Computed values

r2SCAN+rVV10 run on freestanding (210)-oriented film of rocksalt MgO (Fm-3m, 16 cation layers thick), 2 by 1 cell, each surface having taken up 2 H2O for every 39 Å² (remark: not checked against measurements) finished: surface stress along the 8.37 Å cell edge (tensile positive) = 0.54 N/m, tension-positive surface stress at right angles to the cell's 8.37 Å side = -0.45 N/m, absolute value of the shear surface stress τ_xy with x parallel to the 8.37 Å lattice vector = 0.33 N/m
RPBE run on Σ75 (3 -4 0)/(2 -11 10) asymmetric GB (52.2°) of CsCl-type RuAl with Ru occupying Al sites, most favorable arrangement found at an antisite density of 5.99 nm⁻² (remark: not checked against measurements) finished: average segregation energy per antisite atom relative to a substitutional site in bulk RuAl (negative if bound) = -0.66 eV